crystal; symmetry; system; method; remark; result
monoclinic (P21/c) HfO2 with Ca on 3.12% of the cation sites and Ta on 6.25% of the cation sites; -; stress-free, one quasi-random Hf29Ta2CaO64 cell; HSE06; not checked against measurements; "shortest edge of the pseudocubic cell 5.126 Å; middle edge of the pseudocubic cell 5.174 Å; longest edge of the pseudocubic cell 5.302 Å"
clean α-Al2O3(0001) surface; -; "reaction SiCl3* → SiCl2* + Cl* (further dissociation; following Si2Cl6 → SiCl3* + SiCl3*; the grafted Si is bonded to one O of the surface; SiCl3 = trichlorosilyl), 1.37 nm² cell"; RPBE//r²SCAN+rVV10; "not checked against measurements; the initial surface has a lower form"; reaction energy -1.17 eV
substitutional silver on an nickel site in a-Ni55W45; -; mean over sites; PBEsol on r²SCAN geometries; "not checked against measurements; a learned potential made the glass; only 1 site gave a value; sites were chosen for an easy hop of the host's atom"; binding energy to a neighbouring Ni vacancy (positive if they attract) -0.26 eV
α-quartz SiO2; -; nearest-neighbor Mg_{Si}–Mg_{Si} pair, charge -1, spin 1/2, about C1 symmetry, nucleus: O with 1 O at 1.32 Å and 1 Mg at 2.25 Å, part of the defect and with the most spin; r²SCAN on HSE06 geometries; in a test radical the isotropic part was over 25% off the all-electron value; "isotropic ¹⁷O hyperfine coupling a -87.8 MHz; axial ¹⁷O hyperfine coupling b (A∥ = a + 2b) -116 MHz"
monoclinic Ga2O3; -; nearest-neighbor In_{Ga}–Fe_{Ga} pair, charge 0, spin 5/2, on the Ga site with 6 O at a mean 2.00 Å and the Ga site with 6 O at a mean 2.00 Å, about C1 symmetry; DD-PBE0 on HSE06 geometries; -; "net spin on all the Fe atoms 4.32 electrons; net spin on all the Ga atoms 0.03 electrons; net spin on all the In atoms 0.00 electrons; net spin on all the O atoms 0.65 electrons"
m-HfO2; -; nearest-neighbor W_{Hf}–Si_{Hf} pair, charge -2, spin 1, about C1 symmetry, nucleus: Si with 3 O at 1.67 to 1.70 Å, part of the defect, 3.66 Å from the atom with the most spin; PBEsol on HSE06 geometries; may be spin-contaminated; net spin on the atom (in its Voronoi cell) -0.516 electrons
a-InZnO (In:Zn = 2:1); -; "Zn atom (neighbours O at 2.11, 2.11, 2.16 and 2.37 Å; H at 1.59 Å; nearest metal Zn at 2.75 Å; 1.59 Å from the defect) at interstitial H (charge -1; as H on metal; nearest metals Zn at 1.6 Å, Zn at 2.2 Å, Zn at 2.7 Å, In at 2.8 Å and Zn at 3.0 Å)"; r²SCAN ΔSCF; "not checked against measurements; a learned potential made the glass; usually not the lowest form at this charge; includes a lasting rearrangement of the glass; without the cell's charged background, about 0.2 eV higher per unit of positive charge"; core-level Zn 2p binding-energy shift (relative to its element's mean in the defect-free film) 0.45 eV
gaseous MnCp(CO)(SMe2); -; name: carbonyl(cyclopentadienyl)(dimethyl sulfide)manganese; ωB97M-V//ωB97X-D3(BJ); the singlet is spin-contaminated, so the true gap is probably about twice this; electronic energy of the singlet relative to the triplet 0.37 eV
amorphous InGaZnO_x (In/Ga/Zn molar ratio 2/3/1); -; O atom (bonded to 3 In and 1 Ga at 2.11 to 2.26 Å), defect-free, quenched sample 6; r2SCAN; "such values missed their lab check; a learned potential made the glass"; "quadrupole coupling C_Q of ¹⁷O 2.88 MHz; field-gradient asymmetry η 0.27"
CdTe; F-43m; in uniaxial strain normal to (100), lateral lattice held; r2SCAN; past the first instability in r2SCAN; "in-plane normal stress (along [010], at the highest stress, positive in tension) 3.24 GPa; in-plane normal stress (perpendicular to [010] in the plane, at the highest stress, positive in tension) 3.24 GPa; shortest Cd-Te distance (among the unstrained crystal's neighbours, at the highest stress) 3.35 Å; longest Cd-Te distance (among the unstrained crystal's neighbours, at the highest stress) 3.35 Å"
near-interfacial O_i defect in an a-ZrO2/a-SiO2 stack; -; 0.6 Å into the amorphous ZrO2 from interface 1, bonded to 2 O at charge +2, bonded to 2 Si + 1 Zr at charge -2; HSE06; "one site in one model; the defect moves or rebonds away from this site; its depth differs with its charge; this method missed its lab check; includes rebonding"; "vertical level above valence band of amorphous ZrO2 (charge +2 to +1) 4.93 eV; relaxation energy after the vertical transition (charge +2 to +1) 4.86 eV; mass-weighted displacement ΔQ between the charge states (+2/+1) 18.2 amu^½ Å"
the L10 TiAl(101) / 2.9 O atoms per nm² / L10 TiAl(101) junction; -; listed from the bottom up, close-packed rows parallel, the two leads aligned; r2SCAN; an idealized interface; "shortest O-Al distance 1.95 Å; shortest O-Ti distance 2.02 Å"
one carbon atom introduced into the amorphous W2C structure; -; in one cell, at the highest saddle of the easiest endless path, with nearby atoms W 1.92, W 1.92, W 2.07, W 2.13 Å away, without zero-point energy; RPBE on rescaled r²SCAN geometries; "not checked against measurements; an unconverged hop may be higher; exchange with the host's own atoms wasn't searched, and may be easier; for H in metallic glasses such barriers are mostly above the measured ones; a learned potential made the glass"; "activation energy of permeation (per atom, from diamond) 2.33 eV; activation energy of diffusion 2.16 eV"
3C-SiC; F-43m; Re_{C}, charge +1, 2 unpaired electrons, Re relaxed off the site, no free-carrier scattering, 1e20 defects/cm³; r²SCAN + T-matrix and Boltzmann transport; "this method missed its lab check on dopants that give free carriers; the defect's scattering is probably a little low; leaves out scattering by the defect's spin or reorientation"; "lattice thermal conductivity at 300 K (free paths limited by boundaries to 20 nm) 26.1 W/(m K); lattice thermal conductivity at 300 K (free paths limited by boundaries to 100 nm) 49.8 W/(m K); lattice thermal conductivity at 300 K (free paths limited by boundaries to 1000 nm) 70.7 W/(m K)"
the reaction Ir(C2H4)2(acac)* → Ir(CH3C(O)CC(CH3)O)(C2H4)2* + H* on Ir(211) precovered with 2.2 Si per nm²; -; 1.82 nm² cell, acac: acetylacetonate; harmonic transition-state theory on optB88-vdW//rev-vdW-DF2; "the same calculation in rev-vdW-DF2 missed its lab check on clean surfaces' barriers; may be too fast, as any rise to the separated fragments isn't counted"; log10 of the reaction probability per collision from the gas (300 °C) 0.0
Ga-substituted m-phase ZrO2 (P21/c) with a Ga cation fraction of 12.5% and a compensating O-vacancy fraction of 3.12%; -; clamped to the polar phase's (111) plane at +2% biaxial strain, in its own lowest orientation, one quasi-random Zr28Ga4O62 cell; HSE06 on r²SCAN+rVV10 geometries; "not checked against measurements; the polar phase is strongly distorted"; energy relative to the polar Pca21 film 14.9 meV per formula unit
amorphous InGaZnO_x (In/Ga/Zn molar ratio 5/1/6); -; "O atom (of a hydroxyl; neighbours In at 2.26 Å (which has 6 O), In at 2.37 Å (6 O), In at 2.39 Å (5 O); H at 0.973 Å; 0.97 Å from the defect) at interstitial H (charge -1; as a hydroxyl; nearest metals Zn at 2.6 Å, In at 2.7 Å, Ga at 2.8 Å, In at 2.9 Å and In at 2.9 Å)"; LAK on r²SCAN geometries; "such values missed their lab check; a learned potential made the glass; it may ionize in a larger cell; metals trap two of the electrons, and in HSE06 such forms are almost never as stable as charge +1"; "quadrupole coupling C_Q of ¹⁷O -5.83 MHz; field-gradient asymmetry η 0.37"
bare MgO(100) surface; -; ligand transfer O* + COF2 → O-COF* + F*, which hands F to a top Mg atom (originally bonded to 5 O), 1.41 nm² cell; r²SCAN+rVV10; the saddle may be that of another motion; "zero-point correction to the activation barrier (from the adsorbed state) -0.01 eV; zero-point correction to the transition-state energy (relative to the separated reactants) 0.03 eV"
amorphous TiSi2O6; -; one Ne atom, at one cell's bottleneck, in a ring of 2 Ti, 4 Si and 6 O atoms, centred 1.91 Å from the nearest atom of the undisturbed glass, closest contact Ne to O 2.45 Å, at the transition state; r²SCAN+rVV10; a learned potential made the glass; "harmonic wavenumber of the guest with the glass held still (highest mode) 260 cm-1; harmonic wavenumber of the guest with the glass held still (2nd highest mode) 150 cm-1"
GaN(0001) with 75% OH and 25% H2O on the top-layer Ga sites; -; "surface O atom (bonded to H and Ga, and to In of the adsorbate; donating an H bond to O; level with the adsorbate-free surface's top heavy atom; one of 2 alike) beside the adsorbed product of the step O-H* + InMe3 → O-InMe2* + CH4, coverage 0.95 per nm²"; r²SCAN ΔSCF on r²SCAN+rVV10 geometries; "its lab check passed, but had no case like this; the slab has an unscreened polarization field; the surface is metastable, as it has a lower form; the slab's own field lowers the top's lines by roughly 0.2 eV against the substrate's; the product may have lower forms"; core-level O 1s binding energy (from the vacuum level of the adsorbate-free surface, calibrated to one measured line) 536.52 eV
TiN(111) with a complete NH monolayer at the would-be N positions; -; intact adsorbed O2, coverage 1.08 per nm²; r²SCAN on r²SCAN+rVV10 geometries; "an idealized termination; a bond of the surface opens"; work function with the adsorbate 4.15 eV
insertion TiBr4(g) + SiHCl(g) → Ti(SiHBrCl)Br3(g); -; -; ωB97M-V//ωB97X-D3(BJ); this method missed its lab check on transition metals' reaction enthalpies; "reaction enthalpy at 298 K -127.1 kJ/mol; Gibbs energy of reaction at 100 °C and 1 bar -70.2 kJ/mol; Gibbs energy of reaction at 200 °C and 1 bar -53.8 kJ/mol; Gibbs energy of reaction at 300 °C and 1 bar -37.3 kJ/mol; Gibbs energy of reaction at 400 °C and 1 bar -20.8 kJ/mol"
second transition state in the aqueous cleavage of the Si-Si bond of Si(OH)-Si at a corner of a ten-atom cage cut from silicon and capped with H, as on a (111) face (a cluster model of silicon) by OH⁻ with N(CH3)4⁺; -; "3 further explicit waters, etchant at 1 mol/L, its parts already together, direct path with no adduct; at this point: H transfer"; ωB97M-V/SMD//B3LYP-D4; -; "intrinsic atomic orbital charge on the central Si 1.13 e; intrinsic atomic orbital charge on the leaving Si -0.09 e"
one-layer GaInS2Se sheet isostructural with α-In2Se3, atomic layers S-Ga-Se-In-S counted from the bottom; -; the polar form is the one with its fourfold metal below, in a form with sixfold metals and the middle anion centred (AbCaB), on its own relaxed lattice; r²SCAN+rVV10; not checked against measurements; energy relative to the polar form 323.30 meV per 5-atom cell
the reaction Al(CH3CH(CH2)CH3)3* → Al(CH3CH(CH2)CH3)2* + CH3CH(CH2)CH3* on Al/Ni-terminated NiAl(110) precovered with 1.2 iPr-dad per nm²; -; 1.64 nm² cell, iPr-dad: 1,4-diisopropyl-1,4-diazabutadiene; r²SCAN+rVV10//rev-vdW-DF2; the same calculation in rev-vdW-DF2 missed its lab check on clean surfaces' barriers; activation barrier from the adsorbed reactant 0.17 eV
amorphous InGaZnO_x (In/Ga/Zn molar ratio 2/1/3); -; O atom (bonded to 1 In, 1 Ga and 1 Zn at 1.93 to 2.13 Å), defect-free, quenched sample 3; HSE06 on r²SCAN geometries; "such values missed their lab check; a learned potential made the glass"; quadrupole coupling C_Q of ¹⁷O -3.07 MHz
hydroxyl-covered monoclinic ZrO2(-111) with a bridging OH density of 4.5 × 10¹⁴ cm⁻²; -; W atom (bonded to 6 C) of intact adsorbed W(CO)6, coverage 0.75 per nm²; HSE06 ΔSCF on r²SCAN+rVV10 geometries; "its lab check passed, but had no case like this; its calibration, in a metal, may not carry over; less sure for a transition metal in a compound"; core-level W 4f7/2 binding energy (from the vacuum level of the adsorbate-free surface, calibrated to one measured line) 37.23 eV
aqueous conversion of [Ce(NO3)(H2O)8]³⁺ (tricapped trigonal prismatic, singlet, ligand bound by 1 O) to [Ce(NO3)(H2O)7]³⁺ (capped square antiprismatic, singlet, ligand bound by 2 O); -; "balanced by liquid water; ligand, in any protonation state: nitrate"; r²SCAN-D4/SMD//B3LYP-D4 with no outer waters; not checked against measurements; standard Gibbs energy change at 25 °C -16.3 kJ/mol
TaN; P-6m2; S migration by the interstitial mechanism, at rest S takes a site of N and pushes that atom out, in the slowest direction, along [001]; PBEsol + harmonic transition-state theory on rescaled r²SCAN geometries and vibrations; "not checked against measurements; the small cell strains the interstitial, raising its energy; the small cell strains the saddle, raising its energy; a lower path may have been missed; most of the impurity would be trapped at vacancies, so a measured diffusivity would be lower"; "log10 of the diffusivity in m²/s (100 °C) -89.1; log10 of the diffusivity in m²/s (400 °C) -52.5; log10 of the diffusivity in m²/s (800 °C) -35.5; activation energy of diffusion (Arrhenius slope at 400 °C) 6.07 eV; log10 of the diffusion prefactor D0 in m²/s (400 °C) -7.0"
amorphous Ga-Zn oxide (Ga:Zn = 1:1); -; "O atom (bonded to 1 Ga and 2 Zn; 3.59 Å from the defect) at an O vacancy with one H 2.8 Å away (charge -1; as H on metal; the missing O was bonded to 2 Ga and 1 Zn; the metals nearest to the vacant site are Ga at 1.5 Å, Zn at 1.9 Å, Ga at 2.1 Å, Zn at 3.3 Å and Ga at 3.4 Å)"; LAK on r²SCAN geometries; "such values missed their lab check; a learned potential made the glass; metals trap two of the electrons"; quadrupole coupling C_Q of ¹⁷O 4.97 MHz
NbP; I41md; free-standing 1.09 nm thick (112) film, 10 atomic layers, unlike faces with the top one Nb-terminated, with 3.4 Cl atoms/nm² adsorbed in an ordered layer on the top face; RPBE on rescaled r²SCAN geometries; this method missed its lab check on elements' work functions; work function (mean of the top and bottom faces) 4.46 eV
decomposition of Al(CH3)3Cl* to Al(CH3)2Cl* + CH3* on D0₂₃-structured (I4/mmm) ZrAl3(110) with Al termination; -; -; harmonic transition-state theory on optB88-vdW//rev-vdW-DF2; the same calculation in rev-vdW-DF2 missed its lab check on barriers; "log10 of the forward rate constant in s⁻¹ (200 °C) 9.1; log10 of the forward rate constant in s⁻¹ (300 °C) 9.7; log10 of the forward rate constant in s⁻¹ (400 °C) 10.2; log10 of the backward rate constant in s⁻¹ (300 °C, per site at unit coverages) 5.0"